Simulation summary

Pb<sub>2</sub>HfTiO<sub>6</sub> (P4/mmm), cell parameters taken from Pb<sub>2</sub>HfZrO<sub>6</sub> by DFT (PBEsol) (remark: doubtful) => conduction-band effective mass 0.77 m_e